Simulation summary

(11-20)-oriented CuNb2CS2 surface (space group #156), film 6.6 angstroms in thickness; r2SCAN meta-GGA; work function: 4.5 eV
(001)-oriented AgAu2 surface (space group #139), film 18.4 angstroms in thickness; r2SCAN+SOC; surface energy: 0.9 J/m2
MnSbTe (space group P3m1); DFT-LDA; theoretical band gap: 0.0 eV
Ti4ZnInN2 (space group P-6m2), C substituting for N, 1 in 8; GGA-PBEsol; substitution energy: 1.8 eV
Ni3Ta2 (space group #129); GGA-PBEsol; density of states within about 0.2 eV of the Fermi level: 0.491 states/eV per atom
(001)-oriented FeMnB3 surface (space group #63), film 8.8 angstroms in thickness; r2SCAN meta-GGA; work function: 5.2 eV
Tl2MgSiSe4 (space group #121), point defect Bi_Se, site fraction 1/16; GGA-PBEsol (remark: doubtful); substitution energy: 2.2 eV
PdHf2 (space group #227), point defect Pd_i (q = 0), 24-site supercell; r2SCAN meta-GGA; largest shift of a host atom: 0.996 Å
NiRuSi, (001)-oriented film, thickness ≈ 10 Å, indices referred to the ordered cell, Pd substituted for the outermost Ni; r2SCAN meta-GGA; work function: 4.6 eV
VNb2O6 (space group #12); GGA-PBEsol; formation energy: -2.5 eV/atom
(100)-oriented SnAg2Y2 surface (space group #127), film 7.6 angstroms in thickness; r2SCAN meta-GGA; work function: 3.2 eV
SnNiBaGe2 (space group #42); rMS-RPBEl; density of states within about 0.4 eV of the Fermi level: 0.408 states/eV per atom